Calculated properties

BaSrNBr (P2/m) / DFT (LDA) (remark: doubtful: it includes the strain energy of another functional's geometry) / excess enthalpy over a mechanical mixture of R-3m Sr2NBr and R-3m Ba2NBr: 34.25 meV atom⁻¹